Computed values

[ωB97M-V//r2SCAN+rVV10] H2S adsorbed on α-Al2O3(1-102) fluorinated to 8.2 terminal (μ1) F and 8.2 bridging F per nm², non-dissociative adsorption, θ = 0.82 nm⁻² (remark: not checked against measurements; the surface is metastable, as it has a lower form; a bond of the surface opens): E_ads (negative for stable adsorption) = -0.42 eV
[rev-vdW-DF2] BuSH adsorbed on bare Ru(0001), non-dissociative adsorption, θ = 0.99 nm⁻² (remark: the same calculation in r2SCAN+rVV10 missed its lab check; at best metastable, as a reacted form is lower in r2SCAN+rVV10): E_ads (negative for stable adsorption) = -1.84 eV
[RPBE-D3//r2SCAN+rVV10] HCOOH adsorbed on the hydroxylated (10-10) surface of wurtzite ZnO carrying 3.0 terminal OH, 3.0 bridging OH and 3.0 H2O per nm², non-dissociative adsorption, θ = 0.75 nm⁻² (remark: not checked against measurements; at best metastable, as a reacted form is lower in r2SCAN+rVV10): E_ads (negative for stable adsorption) = -0.66 eV
[r2SCAN+rVV10] GeH4 adsorbed on Si(100)-(2×1), with one F on each dimer atom, coverage 0.85 per nm², intact (remark: not checked against measurements): E_ads (negative for stable adsorption) = -0.24 eV
[HSE06-D3//r2SCAN+rVV10] C2H6/m-HfO2(-111) adsorption system, fluorinated surface with 18.3 fluorine atoms/nm², non-dissociative adsorption, θ = 0.76 nm⁻² (remark: not checked against measurements; the surface is metastable, as it has a lower form): E_ads (negative for stable adsorption) = -0.28 eV
[r2SCAN+rVV10] V(NMe2)4 adsorbed on α-cristobalite SiO2(101) with 4.9 single silanols per nm², non-dissociative adsorption, θ = 0.61 nm⁻² (remark: this method missed its lab check; at best metastable, as a reacted form is lower in r2SCAN+rVV10): E_ads (negative for stable adsorption) = -0.98 eV
[rev-vdW-DF2] Ge2H6 adsorbed on the bare (111) facet of Cu, non-dissociative adsorption, θ = 1.14 nm⁻² (remark: the same calculation in r2SCAN+rVV10 missed its lab check; partly dissociated, with a bond stretched by over 18%; at best metastable, as a reacted form is lower in r2SCAN+rVV10): E_ads (negative for stable adsorption) = -0.88 eV
[vdW-DF2] acetylacetone (enol) adsorbed on TiN(111), with a full layer of O in the places of the next N, and H on one O in three, non-dissociative adsorption, θ = 1.08 nm⁻² (remark: not checked against measurements; an idealized termination): E_ads (negative for stable adsorption) = -0.94 eV
[optB88-vdW//rev-vdW-DF2] RhH(PF3)4* on P-precovered Rh(111), 5.1 P nm⁻², surface cell area 1.57 nm² (remark: the same calculation in rev-vdW-DF2 missed its lab check on clean surfaces): adsorption energy (negative values indicate binding) = -0.78 eV
[ωB97M-V//r2SCAN+rVV10] Ti(NMe2)4 adsorbed on β-Si3N4(0001) with 6.0 F and 6.0 NH per nm², non-dissociative adsorption, θ = 0.67 nm⁻² (remark: not checked against measurements): E_ads (negative for stable adsorption) = -0.74 eV
[RPA@PBEsol//r2SCAN+rVV10] H2S adsorbate on dimerized Si0.5Ge0.5(100), 2×1 reconstruction, every dimer atom carrying exactly one H, non-dissociative adsorption, θ = 0.82 nm⁻² (remark: not checked against measurements; one random arrangement of the alloy): E_ads (negative for stable adsorption) = -0.17 eV
[rev-vdW-DF2//r2SCAN+rVV10] SiBr4 on hydroxylated anatase TiO2(001) with 4.7 terminal OH per nm², non-dissociative adsorption, θ = 0.78 nm⁻² (remark: not checked against measurements; the real surface's reconstruction is left out): E_ads (negative for stable adsorption) = -0.33 eV
[RPBE//rev-vdW-DF2] MoF3 surface species on a Mo5Si3(110) slab with silicon termination (remark: the same calculation in rev-vdW-DF2 missed its lab check): adsorption energy (negative values indicate binding) = -2.11 eV, energy of formation from Mo(s), HF(g) and H2(g) = -1.16 eV
[r2SCAN+rVV10] Mo(C6H6)2 on Mo(110) precovered with 0.5 ML O in threefold hollow sites, (2×1) cell, non-dissociative adsorption, θ = 0.89 nm⁻² (remark: not checked against measurements; at best metastable, as a reacted form is lower in r2SCAN+rVV10): E_ads (negative for stable adsorption) = -1.31 eV
[r2SCAN+rVV10//rev-vdW-DF2] SiH2Cl2 adsorbed on Sc/Si-terminated ScSi(010) (axes c < a < b) (remark: the same calculation in rev-vdW-DF2 missed its lab check; some starts fell apart, so it may be short-lived): adsorption energy (negative values indicate binding) = -2.38 eV, reaction energy to form it from the gases HCl, SiH4 and H2 = -4.04 eV
[r2SCAN+rVV10] SiH4 adsorbed on Ge(111), with one H on each top Ge atom, coverage 0.80 per nm², intact (remark: not checked against measurements): E_ads (negative for stable adsorption) = -0.13 eV